Simulation summary

- Y-doped wurtzite AlN with Y on 8.33% of cation sites, zero pressure, single Al44Y4N48 SQS realization, uniform (no nucleation or domain walls) switching through the layered hexagonal structure: HSE06 on r2SCAN+rVV10 geometries (remark: not checked against measurements) transition-state energy for polarization switching, relative to the initial polar state 212.7 meV per formula unit